Simulation summary

With r²SCAN+SOC, we obtain for CCo₂ in Pnnm, No. 58 an average DOS within approximately ±0.2 eV of the Fermi level of 0.877 states/eV per atom. With PBEsol, we obtain for Ti8Sn in I4/mmm an average DOS within approximately ±0.2 eV of the Fermi level of 1.261 states/eV per atom.